Calculations on TaNb3W2Mo6 in Immm (at 9 GPa) with DFT-r2SCAN yield a longest distance from Nb to its first shell of neighbours of 2.763 Å and a change in volume of -3.314 %.
Calculations on DyAgCu4 in F-43m (-1% biaxial strain in the (111) plane) with DFT-r2SCAN (remark: doubtful) yield a density of states within about 0.2 eV of the Fermi level of 1.349 states/eV per atom.
With WC, we obtain for Ca2NiAu3Ga4 in P-4m2 a density of states within about 0.2 eV of the Fermi level of 0.451 states/eV per atom.
Calculations on HfGeSe4 in I41/a with DFT-r2SCAN yield a volume of 22.8 Å³ per atom.